Computed values

c-zirconium(IV) nitride (I4̄3d) was studied in r2SCAN meta-GGA, where its mass density equals 7.03 g/cc, its ΔE vs. competing phases equals 61 meV/atom and its crystal binding energy relative to isolated atoms equals 6.92 eV/atom. When it is measured, the density is 7.15 g/cm³ (cubic (c-Zr3N4)). Mg₃Ga₆As₈ (P4̄2m) was studied in r2SCAN meta-GGA, where its enthalpy of formation equals -0.44 eV/atom. Within r2SCAN meta-GGA, HfZrAs (I4/mmm) is found to have an enthalpy of formation of -0.92 eV/atom. Within r2SCAN+rVV10, ZnGaON (R3m) is found to have a mass density of 5.98 g/cc, a ΔE vs. competing phases of 8 meV/atom and a crystal binding energy relative to isolated atoms of 4.28 eV/atom. RbSc₁₅Te₁₆ (P3̄m1) was studied in r2SCAN+rVV10, where its average volume per atom equals 26.4 Å^3/atom. Within r2SCAN meta-GGA, PbSc₁₆Si₁₅O₅₆ (R3̄m) is found to have an average volume per atom of 9.3 Å^3/atom. Within r2SCAN meta-GGA, the (01-12) surface of hR24-WB3 (R-3m) is found to have a surface energy γ of 2.96 J/m². Within r2SCANh, In₂SiO₅ (Pnnm) is found to have an enthalpy of formation of -2.25 eV/atom.